| formula | system | theory | remark | O 1s XPS binding energy shift (initial-state approximation) referenced to the mean of all O sites in the defect-free film [eV] | initial-state contribution to the O 1s binding energy shift, referenced to the same atom with no defect present [eV] |
|---|---|---|---|---|---|
| low-density a-InGaZnO4 model with ρ = 5.53 g·cm⁻³ | O atom (bonded to 1 In, 1 Ga and 2 Zn; 3.96 Å from the defect) at an O vacancy holding one H (charge +1; as H on metal; the missing O was bonded to 2 In, 1 Ga and 1 Zn; nearest metals Ga at 1.8 Å, In at 2.2 Å, In at 2.6 Å, Zn at 3.6 Å and Zn at 3.7 Å) | DFT-r2SCAN | not checked against measurements; a learned potential made the glass; includes a lasting rearrangement of the glass; without the cell's charged background, about 0.2 eV higher per unit of positive charge; with the core hole its sign may differ | -0.56 | 0.01 |